DFT results

formula, symmetry, case, method, atomic volume [Å3/atom]
C4O2Se4, P21/c, at 3 GPa, PET-OMAD-S+D3(BJ) (machine-learned potential), 15.1